First-principles data

Pd5Cu2Sb (space group Fmmm), neutral Sb antisite on the Cu site (SbCu) (site 1 of 2), 32-atom simulation cell, with respect to the elemental phases
functional: SevenNet-l3i5 (machine-learned potential)
formation energy: -0.44 eV

Ba2Rh (space group P4_2/mnm), neutral Ba interstitial (Ba_i), barium-rich, 24 atoms/cell
functional: SevenNet-0 (machine-learned potential)
formation energy: 0.01 eV

magnesium metavanadate (MgV2O6) (space group C2/m), substitutional P impurity at the O site (P_O) (5-fold site), substitution level 1/36
functional: HSE06 hybrid DFT
calculated gap between filled and empty levels: 1.984 eV
net spin moment of the cell: 1 μB
largest spin moment on one atom: 0.748 μB

Ni2As (space group Fm-3m), substitutional Fe impurity at the Ni site (FeNi), substitution level 1/16
functional: mBEEF
largest spin moment on one atom: 2.062 μB

Zr8Bi (space group I4/mmm), (001) face, 8.4 Å thick film
functional: r2SCAN meta-GGA
mean distance to the nearest neighbour: 3.045 Å
distance between the film's outermost nuclei: 6.848 Å
shortest distance between two atoms: 3.001 Å

Ti2In2N (space group R-3m), (10-11) surface, 10.8 Å film
functional: HISS
calculated band gap: 0.00 eV

PtAg3 (space group R-3m), (11-20) surface, 8.4 Å film
functional: mBEEF
work function: 4.31 eV

AuZn4Ga (space group P4/mmm), (110) face, 7.3 Å thick film
functional: r2SCAN+SOC
remark: doubtful
density of states within about 0.2 eV of the Fermi level: 0.225 states/eV per atom